DFT-r2SCAN predicts that Ca$_2$NiPd$_2$ (Immm) has a width of hyperbolic range of 0.00 eV and a mean interband ε2 from 800 to 2500 nm of 28.